Computed values

orthorhombic Cu6SnMoSe4S4 (Imm2, #44); r2SCAN+rVV10; mean atomic volume 20.6 Å³/atom
orthorhombic YNi4Sn (Cmmm, #65); HSE06; DOS near E_F (about ±0.2 eV) 0.499 states/eV per atom; G_VRH 60.64 GPa; polycrystalline Young's modulus (Hill) 158.9 GPa; isotropic Poisson ratio (VRH) 0.310; longitudinal wave speed c_L in a polycrystal 5.203 km s⁻¹; shear sound speed (polycrystalline) 2.729 km s⁻¹
cubic VCu3 (Pm-3m, #221); PBEsol; lowest zone-centre optic mode frequency (negative when imaginary) 166.8 cm-1
AuInSe2 (R3m), on the lattice of TlInSe2; PBEsol; DOS near E_F (about ±0.2 eV) 0.334 states/eV per atom; average electron speed at the Fermi level 4.946 10⁵ m/s